Calculated properties

formula	system	theory	remark	result
gas-phase abstraction Ti(N(CH3)2)2Cl2 + H → Ti(N(CH3)2)2Cl + HCl	-	transition-state theory with Eckart tunneling on PW6B95-D3(BJ)//ωB97X-D3(BJ)	not checked against measurements; a lower saddle may exist	log10 of the rate constant in cm³ molecule⁻¹ s⁻¹ (100 °C, high-pressure limit) -15.2; log10 of the rate constant in cm³ molecule⁻¹ s⁻¹ (200 °C, high-pressure limit) -14.5; log10 of the rate constant in cm³ molecule⁻¹ s⁻¹ (300 °C, high-pressure limit) -13.9; log10 of the rate constant in cm³ molecule⁻¹ s⁻¹ (400 °C, high-pressure limit) -13.4
vapor-phase SiF₂ insertion into a bond of RuOF₄ producing RuO(SiF₃)F₃	-	transition-state theory with Eckart tunneling on PBE0-D3(BJ)//ωB97X-D3(BJ) (ωB97X-V for some structures)	the same calculation in ωB97M-V missed its lab check on rates; overstated, as the saddle lies below the reactants; may be far slower at low pressure	log10 of the rate constant in cm³ molecule⁻¹ s⁻¹ (100 °C, high-pressure limit) -13.4; log10 of the rate constant in cm³ molecule⁻¹ s⁻¹ (200 °C, high-pressure limit) -13.5; log10 of the rate constant in cm³ molecule⁻¹ s⁻¹ (300 °C, high-pressure limit) -13.6; log10 of the rate constant in cm³ molecule⁻¹ s⁻¹ (400 °C, high-pressure limit) -13.6
protonolysis channel of the gas-phase ZrCl₄ + CH₃CH(CH₃)OH reaction leading to Zr(CH₃CH(CH₃)O)Cl₃ + HCl	-	transition-state theory with Eckart tunneling on ωB97M-V//ωB97X-D3(BJ)	this method missed its lab check on rates	log10 of the rate constant in cm³ molecule⁻¹ s⁻¹ (100 °C, high-pressure limit) -13.9; log10 of the rate constant in cm³ molecule⁻¹ s⁻¹ (200 °C, high-pressure limit) -14.1; log10 of the rate constant in cm³ molecule⁻¹ s⁻¹ (300 °C, high-pressure limit) -14.2; log10 of the rate constant in cm³ molecule⁻¹ s⁻¹ (400 °C, high-pressure limit) -14.2
gas-phase redistribution reaction SiH₂Cl₂ + SiH₄ → 2 SiH₃Cl	-	transition-state theory with Eckart tunneling on ωB97M-V//ωB97X-D3(BJ)	not checked against measurements	log10 of the rate constant in cm³ molecule⁻¹ s⁻¹ (100 °C, high-pressure limit) -37.6; log10 of the rate constant in cm³ molecule⁻¹ s⁻¹ (200 °C, high-pressure limit) -32.3; log10 of the rate constant in cm³ molecule⁻¹ s⁻¹ (300 °C, high-pressure limit) -28.8; log10 of the rate constant in cm³ molecule⁻¹ s⁻¹ (400 °C, high-pressure limit) -26.3
gas-phase protolysis WH2Cp2 + PH3 → WH2(PH2)Cp + CpH	-	transition-state theory with Eckart tunneling on r²SCAN-D4//ωB97X-D3(BJ)	the same calculation in ωB97M-V missed its lab check on rates	log10 of the rate constant in cm³ molecule⁻¹ s⁻¹ (100 °C, high-pressure limit) -39.3; log10 of the rate constant in cm³ molecule⁻¹ s⁻¹ (200 °C, high-pressure limit) -32.7; log10 of the rate constant in cm³ molecule⁻¹ s⁻¹ (300 °C, high-pressure limit) -29.1; log10 of the rate constant in cm³ molecule⁻¹ s⁻¹ (400 °C, high-pressure limit) -26.7
gas-phase ligand exchange Ru(CH3)Cp(CO)2 + GeH4 → RuHCp(CO)2 + GeH3CH3	-	transition-state theory with Eckart tunneling on r²SCAN-D4//ωB97X-D3(BJ)	not checked against measurements; part of the path wasn't followed, so the barrier may be higher; a far lower saddle may exist	log10 of the rate constant in cm³ molecule⁻¹ s⁻¹ (100 °C, high-pressure limit) -38.1; log10 of the rate constant in cm³ molecule⁻¹ s⁻¹ (200 °C, high-pressure limit) -33.0; log10 of the rate constant in cm³ molecule⁻¹ s⁻¹ (300 °C, high-pressure limit) -29.6; log10 of the rate constant in cm³ molecule⁻¹ s⁻¹ (400 °C, high-pressure limit) -27.3
gas-phase ligand-exchange reaction WH₂F₄ + SiH₄ → WH₃F₃ + SiH₃F	-	transition-state theory with Eckart tunneling on CCSD(T)//ωB97X-D3(BJ)	not checked against measurements; a structure keeps a stray imaginary mode; its basis overbinds saddles with such heavy atoms, so the barrier is probably too low	log10 of the rate constant in cm³ molecule⁻¹ s⁻¹ (100 °C, high-pressure limit) -15.3; log10 of the rate constant in cm³ molecule⁻¹ s⁻¹ (200 °C, high-pressure limit) -14.9; log10 of the rate constant in cm³ molecule⁻¹ s⁻¹ (300 °C, high-pressure limit) -14.6; log10 of the rate constant in cm³ molecule⁻¹ s⁻¹ (400 °C, high-pressure limit) -14.3
the gas-phase reaction Hf(N(CH3)2)3Cp + cyclo[CH2SiH2CH2SiH2] → Hf(CH2SiH2CH2SiH2(cyclo[CHCHCHCHCH]))(N(CH3)2)3	second reactant: a molecular model of a carbosilane ring of two Si; surface modeled: a low-k organosilicate	transition-state theory with Eckart tunneling on r²SCAN-D4//ωB97X-D3(BJ)	not checked against measurements; another of the model's groups binds in the highest saddle, which may lie too low	log10 of the rate constant in cm³ molecule⁻¹ s⁻¹ (100 °C, high-pressure limit) -42.5; log10 of the rate constant in cm³ molecule⁻¹ s⁻¹ (200 °C, high-pressure limit) -36.9; log10 of the rate constant in cm³ molecule⁻¹ s⁻¹ (300 °C, high-pressure limit) -33.2; log10 of the rate constant in cm³ molecule⁻¹ s⁻¹ (400 °C, high-pressure limit) -30.5
gas-phase formation of InF₃ and CH₄ from In(CH₃)F₂ and HF by protonolysis	-	transition-state theory with Eckart tunneling on ωB97M-V//ωB97X-D3(BJ)	this method missed its lab check on rates	log10 of the rate constant in cm³ molecule⁻¹ s⁻¹ (100 °C, high-pressure limit) -21.4; log10 of the rate constant in cm³ molecule⁻¹ s⁻¹ (200 °C, high-pressure limit) -19.7; log10 of the rate constant in cm³ molecule⁻¹ s⁻¹ (300 °C, high-pressure limit) -18.5; log10 of the rate constant in cm³ molecule⁻¹ s⁻¹ (400 °C, high-pressure limit) -17.7
gas-phase ligand exchange NiCp(NO) + AlCl3 → NiCl(NO) + AlCpCl2	-	transition-state theory with Eckart tunneling on ωB97M-V//ωB97X-D3(BJ)	not checked against measurements; in ωB97M-V at 300 °C it's limited by the products' separation, so only an upper bound; spin-contaminated; one step's saddle wasn't found in DFT; overstated, as the saddle lies below the reactants	log10 of the rate constant in cm³ molecule⁻¹ s⁻¹ (100 °C, high-pressure limit) -20.4; log10 of the rate constant in cm³ molecule⁻¹ s⁻¹ (200 °C, high-pressure limit) -17.8; log10 of the rate constant in cm³ molecule⁻¹ s⁻¹ (300 °C, high-pressure limit) -16.1; log10 of the rate constant in cm³ molecule⁻¹ s⁻¹ (400 °C, high-pressure limit) -14.9
gas-phase ligand-exchange reaction Ga(CH₃)₃ + SiCl(CH₃)₃ → Ga(CH₃)₂Cl + Si(CH₃)₄	-	transition-state theory with Eckart tunneling on r²SCAN-D4//ωB97X-D3(BJ)	not checked against measurements	log10 of the rate constant in cm³ molecule⁻¹ s⁻¹ (100 °C, high-pressure limit) -32.9; log10 of the rate constant in cm³ molecule⁻¹ s⁻¹ (200 °C, high-pressure limit) -29.2; log10 of the rate constant in cm³ molecule⁻¹ s⁻¹ (300 °C, high-pressure limit) -26.8; log10 of the rate constant in cm³ molecule⁻¹ s⁻¹ (400 °C, high-pressure limit) -25.0
gas-phase reaction HfCpCl3 + SiCl(OSiH3)3 → HfCl4 + Si(OSiH3)3(cyclo[CHCHCHCHCH])	second reactant: a molecular model of a chloride; surface modeled: silica	transition-state theory with Eckart tunneling on PBE0-D3(BJ)//ωB97X-D3(BJ)	not checked against measurements	log10 of the rate constant in cm³ molecule⁻¹ s⁻¹ (100 °C, high-pressure limit) -46.0; log10 of the rate constant in cm³ molecule⁻¹ s⁻¹ (200 °C, high-pressure limit) -40.0; log10 of the rate constant in cm³ molecule⁻¹ s⁻¹ (300 °C, high-pressure limit) -36.1; log10 of the rate constant in cm³ molecule⁻¹ s⁻¹ (400 °C, high-pressure limit) -33.3
gas-phase formation of Al(SiCl₃)(CH₃)₂ and SiCl₄ from Al(CH₃)₂Cl and Si₂Cl₆ by silylation	-	transition-state theory with Eckart tunneling on r²SCAN-D4//ωB97X-D3(BJ)	not checked against measurements	log10 of the rate constant in cm³ molecule⁻¹ s⁻¹ (100 °C, high-pressure limit) -36.0; log10 of the rate constant in cm³ molecule⁻¹ s⁻¹ (200 °C, high-pressure limit) -31.6; log10 of the rate constant in cm³ molecule⁻¹ s⁻¹ (300 °C, high-pressure limit) -28.8; log10 of the rate constant in cm³ molecule⁻¹ s⁻¹ (400 °C, high-pressure limit) -26.7
gas-phase reaction MoCl5 + Si(OH)(NH2)3 → Mo(OSi(NH2)3)Cl4 + HCl	second reactant: a molecular model of a silanol on nitride; surface modeled: silicon nitride	transition-state theory with Eckart tunneling on PW6B95-D3(BJ)//ωB97X-D3(BJ)	not checked against measurements; another of the model's groups binds in the highest saddle, which may lie too low; overstated, as the saddle lies below the reactants	log10 of the rate constant in cm³ molecule⁻¹ s⁻¹ (100 °C, high-pressure limit) -12.7; log10 of the rate constant in cm³ molecule⁻¹ s⁻¹ (200 °C, high-pressure limit) -13.6; log10 of the rate constant in cm³ molecule⁻¹ s⁻¹ (300 °C, high-pressure limit) -14.2
abstraction Nb(CH₃)₃Cl₂(g) + H(g) → Nb(CH₂)(CH₃)₂Cl₂(g) + H₂(g)	-	transition-state theory with Eckart tunneling on ωB97M-V//ωB97X-D3(BJ)	not checked against measurements	log10 of the rate constant in cm³ molecule⁻¹ s⁻¹ (100 °C, high-pressure limit) -14.0; log10 of the rate constant in cm³ molecule⁻¹ s⁻¹ (200 °C, high-pressure limit) -13.3; log10 of the rate constant in cm³ molecule⁻¹ s⁻¹ (300 °C, high-pressure limit) -12.7; log10 of the rate constant in cm³ molecule⁻¹ s⁻¹ (400 °C, high-pressure limit) -12.3
gas-phase oxygen atom transfer reaction RuCl₂(CO)₂ + N₂O → RuOCl₂(CO)₂ + N₂	-	transition-state theory with Eckart tunneling on ωB97M-V//ωB97X-D3(BJ)	this method missed its lab check on rates; a far lower saddle may exist	log10 of the rate constant in cm³ molecule⁻¹ s⁻¹ (100 °C, high-pressure limit) -26.4; log10 of the rate constant in cm³ molecule⁻¹ s⁻¹ (200 °C, high-pressure limit) -23.6; log10 of the rate constant in cm³ molecule⁻¹ s⁻¹ (300 °C, high-pressure limit) -21.7; log10 of the rate constant in cm³ molecule⁻¹ s⁻¹ (400 °C, high-pressure limit) -20.3
gas-phase protolysis Al(N(CH₃)₂)3 + CH₃SH → Al(N(CH₃)₂)2(CH₃S) + HN(CH₃)₂	-	transition-state theory with Eckart tunneling on r²SCAN-D4//ωB97X-D3(BJ)	the same calculation in ωB97M-V missed its lab check on rates; overstated, as the saddle lies below the reactants	log10 of the rate constant in cm³ molecule⁻¹ s⁻¹ (100 °C, high-pressure limit) -10.3; log10 of the rate constant in cm³ molecule⁻¹ s⁻¹ (200 °C, high-pressure limit) -11.1; log10 of the rate constant in cm³ molecule⁻¹ s⁻¹ (300 °C, high-pressure limit) -11.6; log10 of the rate constant in cm³ molecule⁻¹ s⁻¹ (400 °C, high-pressure limit) -12.0
the gas-phase protolysis InCp + N2H4 → In(NH2NH) + CpH	-	transition-state theory with Eckart tunneling on ωB97M-V//ωB97X-D3(BJ)	this method missed its lab check on rates	log10 of the rate constant in cm³ molecule⁻¹ s⁻¹ (100 °C, high-pressure limit) -29.0; log10 of the rate constant in cm³ molecule⁻¹ s⁻¹ (200 °C, high-pressure limit) -25.7; log10 of the rate constant in cm³ molecule⁻¹ s⁻¹ (300 °C, high-pressure limit) -23.5; log10 of the rate constant in cm³ molecule⁻¹ s⁻¹ (400 °C, high-pressure limit) -22.0
homogeneous gas reaction in which Pt(CH₃)₂(CO) oxidatively adds N₂H₄ to afford Pt(CH₃)₂(NH₂)₂(CO)	-	transition-state theory with Eckart tunneling on r²SCAN-D4//ωB97X-D3(BJ)	the same calculation in ωB97M-V missed its lab check on rates; spin-contaminated; may be far slower at low pressure	log10 of the rate constant in cm³ molecule⁻¹ s⁻¹ (100 °C, high-pressure limit) -28.8; log10 of the rate constant in cm³ molecule⁻¹ s⁻¹ (200 °C, high-pressure limit) -25.8; log10 of the rate constant in cm³ molecule⁻¹ s⁻¹ (300 °C, high-pressure limit) -23.8; log10 of the rate constant in cm³ molecule⁻¹ s⁻¹ (400 °C, high-pressure limit) -22.3
gas-phase abstraction Rh(EtCp)(chd) + OH → Rh(cyclo[C(CH2CH2)CHCHCHCH])(chd) + H2O	chd: 1,3-cyclohexadiene	transition-state theory with Eckart tunneling on ωB97M-V//ωB97X-D3(BJ)	not checked against measurements; overstated, as the saddle lies below the reactants	log10 of the rate constant in cm³ molecule⁻¹ s⁻¹ (100 °C, high-pressure limit) -12.9; log10 of the rate constant in cm³ molecule⁻¹ s⁻¹ (200 °C, high-pressure limit) -13.0; log10 of the rate constant in cm³ molecule⁻¹ s⁻¹ (300 °C, high-pressure limit) -13.0; log10 of the rate constant in cm³ molecule⁻¹ s⁻¹ (400 °C, high-pressure limit) -13.0
gas-phase ligand transfer Hf(N(CH₃)₂)4 + SiH₂Cl₂ -> Hf(N(CH₃)₂)3Cl + SiH₂ClN(CH₃)₂	-	transition-state theory with Eckart tunneling on PW6B95-D3(BJ)//ωB97X-D3(BJ)	not checked against measurements; a far lower saddle may exist; overstated, as the saddle lies below the reactants	log10 of the rate constant in cm³ molecule⁻¹ s⁻¹ (100 °C, high-pressure limit) -10.5; log10 of the rate constant in cm³ molecule⁻¹ s⁻¹ (200 °C, high-pressure limit) -11.7; log10 of the rate constant in cm³ molecule⁻¹ s⁻¹ (300 °C, high-pressure limit) -12.5; log10 of the rate constant in cm³ molecule⁻¹ s⁻¹ (400 °C, high-pressure limit) -13.0
gas-phase formation of B(OCH₃)₃ and HBr from BBr(OCH₃)₂ and CH₃OH by protonolysis	-	transition-state theory with Eckart tunneling on CCSD(T)//ωB97X-D3(BJ)	the same calculation in ωB97M-V missed its lab check on rates; overstated, as the saddle lies below the reactants; its basis overbinds saddles with such heavy atoms, so the barrier is probably too low	log10 of the rate constant in cm³ molecule⁻¹ s⁻¹ (100 °C, high-pressure limit) -16.5; log10 of the rate constant in cm³ molecule⁻¹ s⁻¹ (200 °C, high-pressure limit) -16.2; log10 of the rate constant in cm³ molecule⁻¹ s⁻¹ (300 °C, high-pressure limit) -15.9; log10 of the rate constant in cm³ molecule⁻¹ s⁻¹ (400 °C, high-pressure limit) -15.8
gas-phase formation of SiCl₃SiF₃ and HF from SiF₄ and SiHCl₃ by silylation	-	transition-state theory with Eckart tunneling on CCSD(T)//ωB97X-D3(BJ)	not checked against measurements	log10 of the rate constant in cm³ molecule⁻¹ s⁻¹ (100 °C, high-pressure limit) -60.2; log10 of the rate constant in cm³ molecule⁻¹ s⁻¹ (200 °C, high-pressure limit) -50.5; log10 of the rate constant in cm³ molecule⁻¹ s⁻¹ (300 °C, high-pressure limit) -44.1; log10 of the rate constant in cm³ molecule⁻¹ s⁻¹ (400 °C, high-pressure limit) -39.6
homogeneous gas reaction in which CoCl₂ oxidatively adds SiH₂Cl₂ to afford Co(SiH₂Cl)Cl₃	-	transition-state theory with Eckart tunneling on PW6B95-D3(BJ)//ωB97X-D3(BJ)	the same calculation in ωB97M-V missed its lab check on rates; needs a change of spin, so may be far slower; may be far slower at low pressure; a path in another spin may be far faster	log10 of the rate constant in cm³ molecule⁻¹ s⁻¹ (100 °C, sextet path, high-pressure limit) -65.5; log10 of the rate constant in cm³ molecule⁻¹ s⁻¹ (200 °C, sextet path, high-pressure limit) -54.4; log10 of the rate constant in cm³ molecule⁻¹ s⁻¹ (300 °C, sextet path, high-pressure limit) -47.1; log10 of the rate constant in cm³ molecule⁻¹ s⁻¹ (400 °C, sextet path, high-pressure limit) -42.0
the gas-phase protolysis InCl2I + HI → InClI2 + HCl	-	transition-state theory with Eckart tunneling on CCSD(T)//ωB97X-D3(BJ)	the same calculation in ωB97M-V missed its lab check on rates; overstated, as the saddle lies below the reactants; its basis overbinds saddles with such heavy atoms, so the barrier is probably too low	log10 of the rate constant in cm³ molecule⁻¹ s⁻¹ (100 °C, high-pressure limit) -11.4; log10 of the rate constant in cm³ molecule⁻¹ s⁻¹ (200 °C, high-pressure limit) -11.8; log10 of the rate constant in cm³ molecule⁻¹ s⁻¹ (300 °C, high-pressure limit) -12.0; log10 of the rate constant in cm³ molecule⁻¹ s⁻¹ (400 °C, high-pressure limit) -12.2
gas-phase formation of SiCl₄ and HF from SiCl₃F and HCl by protonolysis	-	transition-state theory with Eckart tunneling on ωB97M-V//ωB97X-D3(BJ)	this method missed its lab check on rates	log10 of the rate constant in cm³ molecule⁻¹ s⁻¹ (100 °C, high-pressure limit) -37.6; log10 of the rate constant in cm³ molecule⁻¹ s⁻¹ (200 °C, high-pressure limit) -32.4; log10 of the rate constant in cm³ molecule⁻¹ s⁻¹ (300 °C, high-pressure limit) -29.0; log10 of the rate constant in cm³ molecule⁻¹ s⁻¹ (400 °C, high-pressure limit) -26.6
the gas-phase protolysis Ti(OH)2Cl2 + H2O → Ti(OH)3Cl + HCl	-	transition-state theory with Eckart tunneling on PW6B95-D3(BJ)//ωB97X-D3(BJ)	the same calculation in ωB97M-V missed its lab check on rates	log10 of the rate constant in cm³ molecule⁻¹ s⁻¹ (100 °C, high-pressure limit) -18.0; log10 of the rate constant in cm³ molecule⁻¹ s⁻¹ (200 °C, high-pressure limit) -17.1; log10 of the rate constant in cm³ molecule⁻¹ s⁻¹ (300 °C, high-pressure limit) -16.4; log10 of the rate constant in cm³ molecule⁻¹ s⁻¹ (400 °C, high-pressure limit) -15.9
the gas-phase ligand exchange TiHBr3 + SiH4 → TiH2Br2 + SiH3Br	-	transition-state theory with Eckart tunneling on ωB97M-V//ωB97X-D3(BJ)	not checked against measurements	log10 of the rate constant in cm³ molecule⁻¹ s⁻¹ (100 °C, high-pressure limit) -26.6; log10 of the rate constant in cm³ molecule⁻¹ s⁻¹ (200 °C, high-pressure limit) -23.7; log10 of the rate constant in cm³ molecule⁻¹ s⁻¹ (300 °C, high-pressure limit) -21.8; log10 of the rate constant in cm³ molecule⁻¹ s⁻¹ (400 °C, high-pressure limit) -20.5
gas-phase protolysis RhCp(CO)2 + CH3C(O)OH → Rh(CH3C(O)O)(CO)2 + CpH	-	transition-state theory with Eckart tunneling on PW6B95-D3(BJ)//ωB97X-D3(BJ)	the same calculation in ωB97M-V missed its lab check on rates; part of the path wasn't followed, so the barrier may be higher	log10 of the rate constant in cm³ molecule⁻¹ s⁻¹ (100 °C, high-pressure limit) -28.8; log10 of the rate constant in cm³ molecule⁻¹ s⁻¹ (200 °C, high-pressure limit) -26.0; log10 of the rate constant in cm³ molecule⁻¹ s⁻¹ (300 °C, high-pressure limit) -24.2; log10 of the rate constant in cm³ molecule⁻¹ s⁻¹ (400 °C, high-pressure limit) -22.8
gas-phase protonolysis CpRh(CO)2 + CH₃SH → Rh(CH₃S)(CO)₂ + CpH	-	transition-state theory with Eckart tunneling on PW6B95-D3(BJ)//ωB97X-D3(BJ)	the same calculation in ωB97M-V missed its lab check on rates; part of the path wasn't followed, so the barrier may be higher	log10 of the rate constant in cm³ molecule⁻¹ s⁻¹ (100 °C, high-pressure limit) -25.5; log10 of the rate constant in cm³ molecule⁻¹ s⁻¹ (200 °C, high-pressure limit) -23.3; log10 of the rate constant in cm³ molecule⁻¹ s⁻¹ (300 °C, high-pressure limit) -21.8; log10 of the rate constant in cm³ molecule⁻¹ s⁻¹ (400 °C, high-pressure limit) -20.7
the gas-phase protolysis ZrCl4 + (CH3)3CNH2 → Zr((CH3)3CNH)Cl3 + HCl	-	transition-state theory with Eckart tunneling on r²SCAN-D4//ωB97X-D3(BJ)	the same calculation in ωB97M-V missed its lab check on rates	log10 of the rate constant in cm³ molecule⁻¹ s⁻¹ (100 °C, high-pressure limit) -22.2; log10 of the rate constant in cm³ molecule⁻¹ s⁻¹ (200 °C, high-pressure limit) -20.4; log10 of the rate constant in cm³ molecule⁻¹ s⁻¹ (300 °C, high-pressure limit) -19.3; log10 of the rate constant in cm³ molecule⁻¹ s⁻¹ (400 °C, high-pressure limit) -18.4
the gas-phase addition MoO2Cl2 + H2S → MoO(OH)(SH)Cl2	-	transition-state theory with Eckart tunneling on ωB97M-V//ωB97X-D3(BJ)	not checked against measurements; may be far slower at low pressure	log10 of the rate constant in cm³ molecule⁻¹ s⁻¹ (100 °C, high-pressure limit) -26.5; log10 of the rate constant in cm³ molecule⁻¹ s⁻¹ (200 °C, high-pressure limit) -24.0; log10 of the rate constant in cm³ molecule⁻¹ s⁻¹ (300 °C, high-pressure limit) -22.2; log10 of the rate constant in cm³ molecule⁻¹ s⁻¹ (400 °C, high-pressure limit) -20.9